{"formula": "Rb₂PbGeBr₆", "sg": "Pc", "xc": "r2SCAN", "formation energy [eV per atom]": -1.32}
{"formula": "GaONCl₄", "sg": "P1", "xc": "r²SCAN+D4", "formation energy [eV per atom]": -0.83}
{"formula": "Zn3F7", "sg": "Pmmm", "xc": "r²SCAN+rVV10", "formation energy [eV per atom]": -2.28}
{"formula": "LiCdInO₃", "sg": "Imm2", "xc": "r2SCAN", "formation energy [eV per atom]": -1.69}
{"formula": "BiCl3", "sg": "P6322", "experimental value": "BiCl3 (phase not stated): formation enthalpy = -0.9823 eV/atom (298 K)", "xc": "r²SCAN+D4", "formation energy [eV per atom]": -1.19}
{"formula": "La₃LuO", "sg": "Pm3̄m", "xc": "r2SCAN", "formation energy [eV per atom]": -1.23}
{"formula": "LaAlGe", "sg": "I4₁md", "xc": "r2SCAN", "formation energy [eV per atom]": -0.81}
{"formula": "CaNiC", "sg": "P4/mmm", "xc": "r2SCAN", "formation energy [eV per atom]": -0.01}
{"formula": "Te₂O₃F₂", "sg": "P1̄", "xc": "r²SCAN+D4", "formation energy [eV per atom]": -1.55}
{"formula": "RbBi₂F₇", "sg": "Cmcm", "xc": "r2SCAN", "formation energy [eV per atom]": -2.68}
{"formula": "H5As3O10", "sg": "P-1", "experimental value": "(As2O5)3(H2O)5 (phase not stated): formation enthalpy = -1007.5 kcal/mol (298 K)", "xc": "HSE06+D3", "formation energy [eV per atom]": -1.14}
{"formula": "Sr₃Al₂Si₄", "sg": "P3̄m1", "xc": "PBE", "formation energy [eV per atom]": -0.37}
{"formula": "Cs₃BAs₂", "sg": "P2₁/c", "xc": "r²SCAN+rVV10", "formation energy [eV per atom]": -0.53}
{"formula": "MoTeO6", "sg": "Pc", "xc": "r2SCAN", "formation energy [eV per atom]": -1.48}
{"formula": "LiPt2Bi3", "sg": "R3m", "xc": "r2SCAN", "formation energy [eV per atom]": -0.35}
{"formula": "Zr2Ag2Tl", "sg": "I4/mmm", "xc": "r2SCAN", "formation energy [eV per atom]": -0.06}